DFT results

PBEsol gives neutral Mg on the Ga site (Mg_{Ga}) in magnesium yttrium gallium sulfide MgYGaS4 (space group Imma) (cell size N_atoms = 28) an optical reflectivity at a wavelength of 589 nm of 20.62 %, a refractive index n (λ = 589 nm) of 2.660, an extinction coefficient k at 589 nm of 0.095, a refractive index n (λ = 193 nm) of 2.524 and an extinction coefficient k at 193 nm of 1.762. G0W0+BSE gives the gallium aluminum indium nitride Ga2Al3InN6 (space group P1) an optical reflectivity at a wavelength of 589 nm of 15.20 % and a refractive index n (λ = 589 nm) of 2.278. HSE06+BSE gives w-AlN an optical reflectivity at a wavelength of 589 nm of 12.94 % and a refractive index n (λ = 589 nm) of 2.123. Experiment gives it a refractive index of 2.15 (wurtzite, 300 K, infrared). LDA predicts that ordered Sb2Se0.5Te2.5 (space group P2/m) has an optical reflectivity at a wavelength of 589 nm of 72.14 %, a refractive index n (λ = 589 nm) of 4.335, an extinction coefficient k at 589 nm of 5.813, a refractive index n (λ = 193 nm) of 1.511 and an extinction coefficient k at 193 nm of 1.260.